Compound, Symmetry, Case, Method, Theoretical band gap [eV], measured
chalcopyrite cadmium silicon phosphide, -, -, HISS+SOC, 2.3, "band gap 2.2 eV (chalcopyrite, 0 K)"
Cd4Zn6Se3STe6, "Cm, No. 8", -, GGA-PBEsol, 0.2, -
(10-10)-oriented TaCrN surface, "P31m, No. 157", 13.1 Å film, HISS, 0.0, -
(110)-oriented MgZrPtAg surface, "F-43m, No. 216", 9.3 Å film, HSE12s, 0.0, -
Nb3Cu, "Pm-3n, No. 223", -, optPBE-vdW, 0.0, -
(110)-oriented Heusler TiPd2In surface, -, 11.2 Å film, HISS+SOC, 0.0, -
(110)-oriented SrCa2Al surface, "P4/mmm, No. 123", 5.3 Å film, r²SCAN, 0.0, -
Au2In3, "P63/mmc, No. 194", -, HSE, 0.0, -
Ag4Cu, "Cmcm, No. 63", -, HSEsol, 0.0, -
(001)-oriented V2MoO6 surface, "P42/mnm, No. 136", 4.1 Å film, HSE, 0.0, -
(110)-oriented Ag9Cu surface, "P4/m, No. 83", 13.5 Å film, r²SCAN, 0.0, -
potassium cuprate(III), "Cmcm, No. 63", "(100) face, 11.2 Å film", HSEsol, 2.3, -
CsRb2Au3Sb2, "C2/m, No. 12", -, r²SCAN0, 2.3, -
Ru4Co5, "I4/mmm, No. 139", -, HSE, 0.0, -
TaIr, -, "(101)-oriented film, about 11 Å thick ({210} on the underlying cubic axes), with Pd for the outermost Ir", LDA, 0.0, -
cadmium oxide, -, "(110)-oriented film, about 11 Å thick", HSE, 1.3, -